DFT results

| crystal | space group | case | functional | remark | spin-up minus spin-down p occupation in the atom's PAW sphere [electrons] |
|---|---|---|---|---|---|
| HfZrO<sub>4</sub> | Pc, monoclinic | Ga–N defect pair (Ga<sub>Hf</sub>–N<sub>O</sub>), polar orthorhombic phase, Hf and Zr in alternate (001) planes, charge -1, spin 1/2, on the O site with 2 Hf and 1 Zr at a mean 2.11 Å, about C1 symmetry, nucleus: O with 2 Hf at 2.03 to 2.16 Å and 1 Zr at 2.16 Å, 2.68 Å from the atom with the most spin | HSE06 | this charge is never the stable one | 0.037 |